Calculated properties

compound; space group; functional; remark; formation energy [eV/atom]
Ag2Sn3SiAs6; P1; r²SCAN; -; -0.04
MnAl2Ge; Cmcm; optB86b-vdW; doubtful: it includes the strain energy of another functional's geometry; -0.16
VIr2Zn; P4/mmm; PBEsol; -; -0.40
Y3TaCo8; R3m; r²SCAN; doubtful; -0.06